First-principles data

atomic oxygen adsorbed on the clean (111) facet of Ag, coverage 0.87 per nm²; vdW-DF2; shortest bond from adsorbate O to surface Ag: 2.18 Å